Simulation summary

With DFT-HSE06, we obtain for AtCs₂O₆Rb₃ [C2/m] a theoretical energy gap of 2.61 eV.
Calculations on HfSi₂Zr [Pmc2₁] with DFT-r2SCAN yield a theoretical energy gap of 0.00 eV.